Computed values

compound  space group  method  remark  formation energy [eV per atom]
Li2TaNbO6  P4/m  MS2  -  -2.7
AlGa4In2N7  Imm2  PBE  doubtful: it includes the strain energy of another functional's geometry  -0.4